DFT results

crystal  system  theory  remark  result
hydroxylated α-Al2O3(0001) (15.3 nm⁻² bridging OH) with 0.7 nm⁻² adsorbed HF  reaction HF(g) → HF(surface, split or whole), 1.37 nm² slab cell  RPBE//r²SCAN+rVV10  not checked against measurements; a rebuilt layer, which a real surface needn't reach  mean reaction energy between zero coverage and this coverage -1.06 eV
initially bare m-HfO2(-111) after adsorption of 0.8 HBr/nm²  reaction HBr(g) → HBr(surface, split or whole), 1.31 nm² slab cell  HSE06//r²SCAN+rVV10  not checked against measurements  mean reaction energy between zero coverage and this coverage -1.92 eV
initially bare Cu(110), after adsorbing 2.8 Br per nm²  reaction Br(g) → Br(surface), 0.72 nm² cell  RPBE//r²SCAN+rVV10  r2SCAN+rVV10 missed its lab check  mean reaction energy between zero coverage and this coverage -2.75 eV
wurtzite ZnO(0001) hydroxylated with 5.6 bridging OH per nm², after adsorption of 0.9 HF per nm²  reaction HF(g) → HF(surface, split or whole), 1.08 nm² slab cell  rev-vdW-DF2//r²SCAN+rVV10  not checked against measurements; a rebuilt layer, which a real surface needn't reach; the polar slab has an unscreened field  mean reaction energy between zero coverage and this coverage -1.63 eV
Cl-exchanged Si(100)-(2×1):H (one H per dimer atom) with 3.4 H per nm² converted to Cl  reaction H(surface) + HCl(g) → Cl(surface) + H2(g), 1.18 nm² slab cell  rev-vdW-DF2//r²SCAN+rVV10  r2SCAN+rVV10 missed its lab check on metals  mean reaction energy between zero coverage and this coverage -0.84 eV; coverage-averaged reaction energy, 1.7 nm⁻² → this coverage -0.83 eV
initially clean Ge(100)-p(2×2) with buckled dimers after adsorption of 12.5 O atoms per nm²  reaction 1/2 O2(g) → O(surface), 1.28 nm² slab cell  rev-vdW-DF2//r²SCAN+rVV10  r2SCAN+rVV10 missed its lab check on metals; a rebuilt layer, which a real surface needn't reach  mean reaction energy between zero coverage and this coverage -2.64 eV; coverage-averaged reaction energy, 9.4 nm⁻² → this coverage -2.46 eV
hydroxylated α-quartz SiO2(0001) with 9.7 geminal silanols per nm², after adsorption of 4.2 HF per nm²  reaction HF(g) → HF(surface, split or whole), 1.44 nm² slab cell  r²SCAN+rVV10  not checked against measurements; a rebuilt layer, which a real surface needn't reach  mean reaction energy between zero coverage and this coverage -0.78 eV; coverage-averaged reaction energy, 2.8 nm⁻² → this coverage -0.78 eV
clean Al(100) surface after uptake of 0.8 H atoms/nm²  reaction H(g) → H(surface), 1.27 nm² slab cell  r²SCAN+rVV10  this method missed its lab check  mean reaction energy between zero coverage and this coverage -2.30 eV
clean Mo(110) surface after uptake of 3.6 H atoms/nm²  reaction H(g) → H(surface), 0.84 nm² slab cell  RPBE//r²SCAN+rVV10  r2SCAN+rVV10 missed its lab check  mean reaction energy between zero coverage and this coverage -2.88 eV
1L MoS2, fluorine-for-sulfur substitution, 2.9 atoms/nm²  reaction S(surface) + HF(g) + 1/2 H2(g) → F(surface) + H2S(g), 1.40 nm² slab cell  HSE06//r²SCAN+rVV10  not checked against measurements  mean reaction energy between zero coverage and this coverage 2.13 eV; coverage-averaged reaction energy, 1.4 nm⁻² → this coverage 2.05 eV
Ru(0001)-(2×2)-O (0.25 ML, hcp sites) after adsorption of 23.8 F/nm²  reaction 1/2 F2(g) → F(surface), 1.01 nm² slab cell  rev-vdW-DF2//r²SCAN+rVV10  r2SCAN+rVV10 missed its lab check; a rebuilt layer, which a real surface needn't reach  mean reaction energy between zero coverage and this coverage -2.34 eV; coverage-averaged reaction energy, 15.9 nm⁻² → this coverage -2.31 eV
NiAl (110) surface, bare before adsorption, with 4.3 × 10¹⁴ H atoms/cm² adsorbed  reaction 1/2 H2(g) → H(surface), 0.92 nm² slab cell  RPBE//r²SCAN+rVV10  r2SCAN+rVV10 missed its lab check  mean reaction energy between zero coverage and this coverage -0.17 eV; coverage-averaged reaction energy, 1.1 nm⁻² → this coverage -0.17 eV
AlN (10-10) surface, bare before adsorption, with 13.0 × 10¹⁴ F atoms/cm² adsorbed  reaction HF(g) → F(surface) + 1/2 H2(g), 0.93 nm² slab cell  HSE06//r²SCAN+rVV10  not checked against measurements; a rebuilt layer, which a real surface needn't reach; not fully relaxed  mean reaction energy between zero coverage and this coverage -1.03 eV
a-Si3N4 with mixed NH2/NH termination (restructured, 0.9 NH2 groups/nm² exchanged for Cl)  reaction NH2(surface) + HCl(g) → Cl(surface) + NH3(g), 1.16 nm² slab cell  HSE06//r²SCAN+rVV10  not checked against measurements; its edge-sharing tetrahedra may be unusually reactive; one patch of a glass that a learned potential made  mean reaction energy between zero coverage and this coverage -0.57 eV